| Formula | System | Functional | Remark | Vertical IP [eV] | EA (vertical) [eV] | Adiabatic electron affinity Eea [eV] | Vertical photodetachment energy of the anion [eV] |
|---|---|---|---|---|---|---|---|
| gaseous SF3Br | name: bromotrifluorosulfur | CCSD(T)//ωB97X-D3(BJ) | not checked against measurements | 11.82 | 0.95 | 2.41 | 3.63 |
| gaseous SF2Br | name: bromodifluorosulfur | ωB97M-V//ωB97X-D3(BJ) | not checked against measurements | 10.44 | 2.57 | 3.61 | 4.12 |